First-principles data

According to HSE06, Ti4GaC2As (P-6m2) has a computed band gap Eg of 0.00 eV. According to HSE06, the (101) surface of Y2Rh2Au (P4/mbm) (10.1 Å film) has a work function Φ of 3.19 eV. According to HSE06, Zn substituting for Al in Sc6Al2CO (Fm-3m) (1 in 8) has a substitutional energy of 0.34 eV. At the PBEsol level, Zr substituting for Nb in niobium monosulfide (P3m1) (on 1 of 18 sublattice sites) shows a substitutional energy of -1.26 eV. At the PBEsol level, Sc4RuZnGa2 (R-3m) shows a volume of 17.4 A^3/atom. According to r2SCAN, Au substituting for Sn in Ag2SnSiTe4 (Fmm2) (1 in 4) (remark: doubtful) has a substitutional energy of 0.39 eV. According to HSE12+SOC, a neutral Si vacancy in LaAl2Si2 (P-3m1) (45-atom cell) has a D(E) averaged from about 0.4 eV below to about 0.4 eV above EF of 0.305 states/eV per atom. According to HSE06, Bi substituting for Ga in α-gallium oxide (on 1 of 16 sublattice sites) has a substitutional energy of 4.26 eV. According to PBEsol, a neutral Co vacancy (4-fold site) in TiCo2NiSi2 (Pmn21) (calculated in a cell of 24 atoms) has a D(E) averaged from about 0.4 eV below to about 0.4 eV above EF of 0.733 states/eV per atom. According to optPBE-vdW, a neutral H interstitial in Ba2Sr7 (P-31m) (27-atom cell, Ba-rich) (remark: doubtful: it includes the strain energy of another functional's geometry) has a defect formation enthalpy ΔHf of -0.91 eV. At the r2SCAN level, a neutral O vacancy (4-fold site) in SrTi2Nb2O6 (P4/mmm) (calculated in a cell of 33 atoms) shows a computed highest occupied to lowest unoccupied eigenvalue gap of 0.000 eV. At the HSE06 level, a neutral vanadium-on-Te antisite defect in a sheet of Hf2VS4Te2 (calculated in a cell of 27 atoms) (remark: doubtful) shows a work function Φ of 5.33 eV. At the WC level, the (11-20) surface plane of HfZrB4 (P6/mmm) (thickness t = 9.4 Å) (remark: doubtful: it includes the strain energy of another functional's geometry) shows an E_surf of 3.86 J m-2. At the HSE06 level, La2SnSe5 (Pbam) shows a D(E) averaged from about 0.4 eV below to about 0.4 eV above EF of 0.094 states/eV per atom. According to HSE06, Be substituting for Al in nickel aluminate (I41/amd) (on 1 of 8 sublattice sites) has a D(E) averaged from about 0.4 eV below to about 0.4 eV above EF of 0.098 states/eV per atom, a spin polarisation near the Fermi level of -99.96 %, a M_tot per cell of 9 Bohr magnetons and a maximum site-projected spin moment of 1.883 Bohr magnetons. At the HSE06 level, the (010) surface of ScWN3 (P21/m) (6.9 Å film) shows an ionization potential of 5.01 eV. At the PET-OMat-S (machine-learned potential) level, ZrFeNi3Pd (R3m) shows a K0 of 155 GPa. According to HSE06+D3(BJ), a neutral S-on-vanadium antisite defect in TaWV2S8 (P-6m2) (calculated in a cell of 36 atoms) has a D(E) averaged from about 0.4 eV below to about 0.4 eV above EF of 0.183 states/eV per atom, a spin polarisation near the Fermi level of 17.29 %, a M_tot per cell of 5.012 Bohr magnetons and a maximum site-projected spin moment of 1.171 Bohr magnetons. According to PBEsol, Y3Mn4Sn4 (Immm) has a Voigt-Reuss-Hill Poisson ratio ν_VRH of 0.272, a longitudinal acoustic velocity (polycrystalline average) of 4.294 km s⁻¹, a vt (polycrystal) of 2.404 km s⁻¹ and a Debye temperature from elastic constants of 290.3 K. According to optB88-vdW, Ca substituting for Bi in GeBi2Te4 (R-3m) (on 1 of 8 sublattice sites) (remark: doubtful: it includes the strain energy of another functional's geometry) has a substitutional energy of -2.30 eV. According to HSE06, the (1 1 0) surface plane of La2InGa (Fm-3m) (thickness t = 13.5 Å) has a D(E) averaged from about 0.2 eV below to about 0.2 eV above EF of 0.494 states/eV per atom. According to optB88-vdW, In6AlGaSe6S2 (P1) has an electron band mass of 0.13 m0. At the r2SCAN level, KCr3O8 (P-1) shows a maximum site-projected spin moment of 2.382 Bohr magnetons. According to PET-OMAD-S+D3(BJ) (machine-learned potential), Tl3AlGa2Se4Te2 (Cm) has a polycrystalline shear modulus in the Voigt-Reuss-Hill approximation of 16.55 GPa, an E_VRH of 42.65 GPa, a highest phonon frequency at q = 0 for the cell used in the calculation of 380.9 1/cm, an E_mix (ref. Tl3Ga3Se4Te2 and Tl3Al3Se4Te2, both Cm) of 3.311 meV/atom and a Voigt-Reuss-Hill Poisson ratio ν_VRH of 0.288.